{"compound": "LuIn2Ga2N5", "space_group": "Immm", "method": "DFT (PBEsol)", "electron band mass [m_0]": 0.11}
{"compound": "Li6WO6", "space_group": "R-3", "system": "in the Li6UO6 lattice", "method": "DFT (PBEsol)", "total (electronic + ionic) dielectric constant": 12.0}
{"compound": "Zn5HgS6", "space_group": "P1", "system": "in the Zn5HgSe6 lattice", "method": "DFT (PBEsol)", "median optical excitation energy [eV]": 5.614}
{"compound": "Co3CuNi4", "space_group": "Cm", "system": "biaxially strained by +3% in the (001) plane", "method": "DFT (PBEsol)", "net magnetic moment μ [Bohr magnetons per atom]": 0.94}
{"compound": "Zr6PdBi2", "space_group": "P-62m", "method": "SevenNet-0 (machine-learned potential)", "mean atomic volume [Å^3/atom]": 23.1}
{"compound": "C6H2B2Cl2Se4", "space_group": "P-1", "system": "pressurized to 2 GPa", "method": "GW (G₀W₀@PBEsol)", "theoretical Eg [eV]": 4.28}
{"compound": "Zr2TeSe", "space_group": "Amm2", "method": "DFT (r2SCAN)", "density of states within about 0.4 eV of the Fermi energy [states/eV per atom]": 0.410, "E − E(Pmc21 ordering) [meV/atom]": 7.422}
{"compound": "Ge6Se5Te", "space_group": "C2/m", "system": "+1% uniaxial strain along [010]", "method": "hybrid DFT (HSE06)", "theoretical minimum direct band gap [eV]": 0.332}
{"compound": "Mg2SnSiAs4", "space_group": "I-4", "method": "DFT (r2SCAN)", "strong-absorption onset (α = 10 μm⁻¹) [eV]": 2.187, "power reflection coefficient at 589 nm [%]": 36.01, "refractive index at 589 nm": 3.973, "k (589 nm)": 0.320, "refractive index at 193 nm": 1.513, "k (193 nm)": 2.342}
{"compound": "BaTiS3", "space_group": "P3m1", "method": "DFT (PBEsol)", "Debye temperature derived from elastic moduli [K]": 283.5}
{"compound": "WGaP", "space_group": "C2", "method": "MACE-MPA-0 (machine-learned potential)", "mean atomic volume [Å^3/atom]": 14.3}
{"compound": "SrCa3O12", "space_group": "C2", "method": "DFT (PBEsol)", "power reflection coefficient at 589 nm [%]": 10.35, "refractive index at 589 nm": 1.949, "k (589 nm)": 0.000, "refractive index at 193 nm": 2.220, "k (193 nm)": 0.459}
{"compound": "wurtz-stannite Ag2HgGeS4", "space_group": "Pmn2_1", "method": "MACE-MPA-0+D3(BJ) (machine-learned potential)", "formation energy per atom [eV atom⁻¹]": -0.28}
{"compound": "Rh3Zn2Sb", "space_group": "P-3m1", "system": "-1.6% uniaxial strain along [11-20]", "method": "DFT (LDA)", "density of states within about 0.2 eV of the Fermi energy [states/eV per atom]": 0.421, "uniaxial stress σ (positive in tension) [GPa]": -0.322}
{"compound": "ScOs2", "space_group": "Fd-3m", "system": "in the NpOs2 lattice", "method": "DFT (r2SCAN)", "ν (Hill average)": 0.443}
{"compound": "Ga4SbP3", "space_group": "P6_3mc", "method": "DFT (r2SCAN)", "a [Å]": 7.920, "c [Å]": 6.531, "mass per unit volume [g/cm3]": 4.620, "average nearest-neighbour interatomic distance [Å]": 2.402}